## corundum (Al2O3), C_O-La_Al, charge -1, spin 1/2, about C1 symmetry, nucleus: O with 4 Al at 1.85 to 1.95 Å, 2.67 Å from the atom with the most spin
HSE06 results
net p spin on the atom (in its PAW sphere): 0.016 electrons

## cubic O3Y2 (Ia-3), Ge_Y-V_O, charge -2, spin 1/2, on the Y site with 6 O at a mean 2.28 Å, about C1 symmetry, nucleus: O with 3 Y at 2.11 to 2.19 Å, 3.3 Å from the atom with the most spin
HSE06 results
net p spin on the atom (in its PAW sphere): 0.013 electrons

## AlN, Mn_Al center, charge +2, spin 1, about C3v symmetry, nucleus: N with 1 Mn at 1.81 Å and 3 Al at 1.97 to 1.98 Å, 1.81 Å from the atom with the most spin
HSE06 results
net p spin on the atom (in its PAW sphere): -0.046 electrons

## A-type La2O3, Fe_La center, charge +1, spin 3, about Cs symmetry, nucleus: O with 5 La at 2.68 to 2.80 Å and 4 O at 2.97 to 3.02 Å, 3.31 Å from the atom with the most spin
HSE06 results
net p spin on the atom (in its PAW sphere): 0.689 electrons

## m-HfO2, Nb_Hf-Si_Hf, charge -1, spin 1, about C1 symmetry, nucleus: O with 2 Hf at 2.01 to 2.07 Å and 1 Nb at 2.15 Å, 2.15 Å from the atom with the most spin
HSE06 results
net p spin on the atom (in its PAW sphere): 0.013 electrons

## wurtzite GaN (P63mc), Li on Ga's site next to interstitial H, charge +1, spin 1, about Cs symmetry, nucleus: N with 3 Ga at 1.95 to 1.99 Å and 1 Li at 2.05 Å, with the most spin, mean of 2 alike
HSE06 results
net p spin on the atom (in its PAW sphere): 0.495 electrons

## alpha-quartz SiO2 (P3221), Hf on Si's site next to interstitial Na, charge 0, spin 1/2, about C1 symmetry, nucleus: O with 2 Si at 1.62 to 1.63 Å, 3.39 Å from the atom with the most spin
HSE06 results
remark: this charge is never the stable one
net p spin on the atom (in its PAW sphere): 0.007 electrons

## BN (F-43m), Cr on B's site, charge -2, spin 5/2, about Td symmetry, nucleus: N with 3 B at 1.48 Å and 1 Cr at 1.88 Å, 1.88 Å from the atom with the most spin, mean of 4 alike
HSE06 results
net p spin on the atom (in its PAW sphere): 0.002 electrons

## monoclinic Ga2O3, W_Ga center, charge 0, spin 3/2, on the Ga site with 6 O at a mean 2.00 Å, about Cs symmetry, nucleus: O with 2 Ga at 1.82 Å and 1 W at 2.07 Å, 2.07 Å from the atom with the most spin
HSE06 results
net p spin on the atom (in its PAW sphere): 0.027 electrons

## quartz-type GeO2, Al_Ge center, charge 0, spin 1/2, about C1 symmetry, nucleus: O with 1 Al at 1.70 Å and 1 Ge at 1.71 Å, 2.77 Å from the atom with the most spin
HSE06 results
remark: HSE06, which gave the structure, may spread the hole too far
net p spin on the atom (in its PAW sphere): 0.033 electrons

## monoclinic O2Zr, C_O-Mg_Zr, charge -1, spin 1/2, on the O site with 3 Zr at a mean 2.09 Å, about C1 symmetry, nucleus: O with 1 C at 1.40 Å, 1 Mg at 2.05 Å and 2 Zr at 2.12 to 2.53 Å, 1.4 Å from the atom with the most spin
HSE06 results
remark: this charge is never the stable one
net p spin on the atom (in its PAW sphere): 0.103 electrons